DFT results

crystal & case & functional & remark & ¹⁷O C_Q [MHz] & ηQ \\
\hline
amorphous InGaZnO₄ quenched at 270 K/ps & O atom (neighbours In at 2.06 Å (which has 5 O), In at 2.06 Å (5 O), In at 2.10 Å (5 O); 3.3 Å from the defect) at an O vacancy (charge 0; the missing O was bonded to 2 In and 1 Ga; nearest metals Ga at 1.6 Å, In at 1.7 Å, In at 2.5 Å, In at 3.5 Å and In at 3.5 Å) & HSE06 on r2SCAN geometries & such values missed their lab check; a learned potential made the glass & 4.15 & 0.48 \\